At the MS-PBEl level, the Sc-Rh-Ga compound ScRh4Ga3 (Pmmm, orthorhombic) shows a volume of 14 Å³ per atom.
According to HSE06, the V-Ta-Al compound V3Ta2Al (P4/mmm, tetragonal) has a volume of 15 Å³ per atom.